Computed values

MgTiS3 [P4mm]
functional: r²SCAN
remark: doubtful
directionally averaged hole effective mass (harmonic mean): 0.850 m_e

In2SeS [P-3m1], +1% biaxial strain in the (0001) plane
functional: PBE+D3(BJ)
directionally averaged hole effective mass (harmonic mean): 0.147 m_e
strain energy E_s: 1.049 meV atom⁻¹
mean in-plane normal stress in the tension-positive convention: 0.792 GPa

SnSi7C8 [P3m1]
functional: GFN1-xTB (tight binding)
directionally averaged hole effective mass (harmonic mean): 1.241 m_e

Ge2BiSb3Te8 [Pm], -1% biaxial strain in the (001) plane
functional: rev-vdW-DF2
remark: doubtful: the gap is so narrow that the bands may be inverted
directionally averaged hole effective mass (harmonic mean): 0.412 m_e

α-BeCl2 [Ibam], +3% uniaxial strain along [001]
functional: rev-vdW-DF2
directionally averaged hole effective mass (harmonic mean): 2.645 m_e
strain energy E_s: 4.002 meV atom⁻¹
uniaxial stress (+ tensile, − compressive): 2.101 GPa

AlGa3O6 [R3], +1.5% biaxial strain in the (0001) plane
functional: r²SCAN+D3(BJ)
directionally averaged hole effective mass (harmonic mean): 1.630 m_e

barium strontium titanium oxide (BaSrTi2O6) [P4/mmm, #123], +1.5% biaxial strain in the (100) plane
functional: r²SCAN+rVV10
remark: doubtful
directionally averaged hole effective mass (harmonic mean): 1.166 m_e

yttrium scandium aluminum nitride (Y2Sc3AlN6) [Cm, #8]
functional: PBE
directionally averaged hole effective mass (harmonic mean): 0.508 m_e

tungsten molybdenum sulfide (WMoS4), two-dimensional (2D) nanosheet
functional: r²SCAN
remark: doubtful
directionally averaged hole effective mass (harmonic mean): 2.544 m_e

hafnium titanium oxide (HfTi3O8) [Pmmm, #47]
functional: PW91
directionally averaged hole effective mass (harmonic mean): 2.393 m_e

copper indium aluminum oxide (Cu2InAlO4) [P-3m1, #164]
functional: PBEsol
remark: doubtful
directionally averaged hole effective mass (harmonic mean): 3.166 m_e

Br2HMgNa [Pmmm, #47]
functional: PBEsol
directionally averaged hole effective mass (harmonic mean): 1.167 m_e

gallium aluminum arsenide (GaAl2As3) [Imm2, #44]
functional: PBEsol
directionally averaged hole effective mass (harmonic mean): 0.183 m_e

Cd5S3Te2 [I-4m2, #119]
functional: PBE
remark: doubtful
directionally averaged hole effective mass (harmonic mean): 0.183 m_e

silver lithium bismuth oxide (AgLi6BiO6) [R-3m, #166]
functional: mBJ
directionally averaged hole effective mass (harmonic mean): 1.259 m_e

YScInAlO6 [R3], +3% uniaxial strain along [1-100]
functional: SCAN
remark: doubtful
directionally averaged hole effective mass (harmonic mean): 1.657 m_e